{"compound": "trigonal BaSnV2O8", "space_group": "P-3m1", "system": "on the lattice of BaTiV2O8", "method": "TASK", "calculated band gap [eV]": 4.17}